DFT results

r2SCAN run on Ti2Ni2GeSi (space group P21/m), +1% biaxial strain in the (010) plane, other dimensions held finished: mean nearest-neighbor separation = 2.421 Å, minimum first-shell coordination distance d_min of Ni = 2.296 Å, first-shell Ni bond distance (max.) = 3.026 Å
MACE-MPA-0 (machine-learned potential) run on HfSnS2Se2 (space group Cm), +2.4% biaxial strain in the (001) plane finished: strain energy per atom = 6.509 meV/atom, average of the two in-plane principal stresses (tension taken as positive) = 1.615 GPa
PBEsol run on trigonal Li2ZrF6, under biaxial strain of +0.5% in the (0001) plane finished: strain energy per atom = 0.150 meV/atom, average of the two in-plane principal stresses (tension taken as positive) = 0.453 GPa
PBE run on tetragonal WAs2 (space group I4/mmm) (remark: doubtful: it includes the strain energy of another functional's geometry) finished: formation energy per atom = 0.25 eV/atom